Computed values

Crystal; Symmetry; System; Method; Remark; Result
the gas-phase protolysis Pt(MeCp)(CH3)3 + HI → Pt(MeCp)(CH3)2I + CH4; -; -; ωB97M-V//ωB97X-D3(BJ); this method missed its lab check on activation energies; transition-state enthalpy at 298 K (relative to the separated reactants, singlet path, step 1 of 2) 83.6 kJ/mol
Sr–Sn pair (neutral atoms, isolated); -; for the lowest state found, signed by the polarity of the tin end; scalar-relativistic r²SCAN; -; "dipole moment (2.2 Å apart) -4.53 D; dipole moment (2.4 Å apart) -6.11 D; dipole moment (2.6 Å apart) -3.45 D; dipole moment (2.8 Å apart) -4.05 D"
underdense amorphous InGaZnO4 of density 4.75 g/cm³; -; "O atom (neighbours Ga at 1.86 Å (which has 4 O), Zn at 1.95 Å (4 O), In at 2.09 Å (3 O); 3.37 Å from the defect) at an O vacancy holding one H (charge 0; as H on metal; the missing O was bonded to 2 In and 1 Ga; nearest metals Ga at 1.6 Å, In at 2.3 Å, In at 3.2 Å, Ga at 3.3 Å and In at 3.6 Å)"; r2SCAN; "not checked against measurements; a learned potential made the glass; this form is never the stable one in HSE06"; "isotropic ¹⁷O hyperfine coupling -106 MHz; principal ¹⁷O hyperfine value (smallest in size) -93.0 MHz; principal ¹⁷O hyperfine value (middle in size) -94.0 MHz; principal ¹⁷O hyperfine value (largest in size) -131 MHz"
first transition state in the aqueous oxidation of the Si-Si bond of SiH2(OH)-Si(SiH3)3 (a cluster model of silicon) by H2O2; -; "3 further explicit waters, etchant at 1 mol/L, multistep oxidation; at this point: Si-O forms and H transfer"; B3LYP-D4/C-PCM; -; "Si-Si distance (bond to the leaving group) 2.367 Å; magnitude of the imaginary frequency 348 cm-1; Si-O distance (forming bond) 1.999 Å; angle between the forming bond and the bond to the leaving group 85 degrees"
pristine Ru(0001); -; C atom (bonded to 3 F, and to Ru of the surface) of intact adsorbed CF3, θ = 0.99 nm⁻²; RPBE ΔSCF on r²SCAN+rVV10 geometries; not checked against measurements; core-level C 1s binding-energy shift (relative to C bonded to 4 H in gaseous CH4, after adding the adsorbate-free surface's work function) 3.35 eV
hexagonal molybdenum monophosphide; P-6m2, hexagonal; suspended (0001)-oriented film, 1.75 nm in thickness,, thickness 11 atomic layers, two Mo-terminated surfaces, plus an ordered top-side N adlayer, areal density 5.5 at./nm²; RPBE on rescaled r²SCAN geometries; -; density of states at the Fermi level (per atom of the conductor) 0.576 states/(eV atom)
ferroelectric orthorhombic zirconium(IV) oxide; -; Si_{Zr}; G0W0@r²SCAN + r²SCAN relaxation energies; "a charge may not be stable; the host's gap may be too narrow; not converged with the cell's size; not checked against measurements"; transition level above valence band (-1/-2) 5.04 eV
the gas-phase dissociative electron attachment e⁻ + MoOF → MoF + O⁻; -; -; CCSD(T)//ωB97X-D3(BJ); "not checked against measurements; some of this molecule's thresholds have a large triples correction"; thermochemical threshold energy at 0 K 5.23 eV
*CHCHCHO → *CCHCHO + *H over Cu(111); -; -; harmonic transition-state theory on r²SCAN+rVV10//rev-vdW-DF2; the same calculation in rev-vdW-DF2 missed its lab check on barriers; "log10 of the forward rate constant in s⁻¹ (200 °C) 3.8; log10 of the forward rate constant in s⁻¹ (300 °C) 5.5; log10 of the forward rate constant in s⁻¹ (400 °C) 6.6; log10 of the backward rate constant in s⁻¹ (300 °C, per site at unit coverages) 7.3"
diamond cubic elemental silicon; Fd-3m, cubic; Ag_{Si}, -2 charge state, S = 1/2, symmetry close to C1; DD-PBE0 on HSE06 geometries; -; "net spin on all the Ag atoms 0.16 electrons; net spin on all the Si atoms 0.84 electrons"
m-phase ZrO2 (P21/c), Y dopant at 6.25% of cation sites, O vacancies at 1.56% (charge-compensating) and 1.56% (uncompensated) of O sites; -; zero pressure, one Zr30Y2O62 SQS; r2SCAN; not checked against measurements; "mean static permittivity (at fixed strain) 19.8; mean optical permittivity 4.95; lowest principal static permittivity (at fixed strain) 16.9; middle principal static permittivity (at fixed strain) 20.3; highest principal static permittivity (at fixed strain) 22.2"
pristine RuAl(110); -; C atom (bonded to 2 F, and to 2 Ru of the surface) of intact adsorbed CF2, θ = 1.00 nm⁻²; RPBE ΔSCF on r²SCAN+rVV10 geometries; "not checked against measurements; at best metastable, as a reacted form is lower"; core-level C 1s binding-energy shift (relative to C bonded to 2 F in gaseous CF2, after adding the adsorbate-free surface's work function) -6.56 eV
TiSi2(001) (Strukturbericht C54, clean surface); -; N atom (bonded to 2 C and Si) of intact adsorbed SiMe2(NMe2)2, θ = 0.64 nm⁻²; r²SCAN on r²SCAN+rVV10 geometries; "the thin slab distorts; the surface is metastable, as it has a lower form; the hole is probably overscreened in this small cell"; "Bader charge of N (with the core hole, counting its charge) -1.34 e; adsorbate's gain of Bader electrons with the core hole (which overstates the charge transfer) 0.31"
MeOH adsorbed on hydroxylated monoclinic HfO2(-111), with 2.3 terminal OH and 2.3 bridging OH per nm²; -; undissociated, 0.76 molecules/nm²; ωB97M-V//r²SCAN+rVV10; not checked against measurements; adsorption energy (negative if bound) -1.46 eV
W(110)/m-Hf0.5Zr0.5O2(001) (P21/c)/W(110) capacitor under short-circuit boundary conditions; -; 8 cation planes thick, ordered alloy, clamped to the polar phase's lattice, twofold axis a along the polar phase's long axis, bcc W strained to fit the film, abrupt single-domain model; r²SCAN+rVV10; the same calculation in HSE06 missed its lab check; "electron barrier (mean of both interfaces) 1.08 eV; hole barrier (mean of both interfaces) 3.25 eV"
zinc blende AlN with Mg on 25% of the cation sites and Zr on 25% of the cation sites; -; stress-free, one quasi-random Al24Mg12Zr12N48 cell; r²SCAN+rVV10; -; "effective coordination number of N 3.8; mean bond length of N 1.977 Å"